First-principles data

At the PBEsol on HSE06 geometries level, C on B's site next to a vacancy of B in BN (space group F-43m) (charge 0, spin 1, about Cs symmetry, nucleus: B with 4 N at 1.51 to 1.58 Å, 1.51 Å from the atom with the most spin) shows a ¹¹B isotropic HFCC of -6.02 MHz, a b(¹¹B) (A∥ = a + 2b) of 1.00 MHz, a ¹¹B nuclear quadrupole coupling eQV_zz/h of -0.58 MHz and a N↑ − N↓ in the atom's Voronoi cell of -0.002 electrons.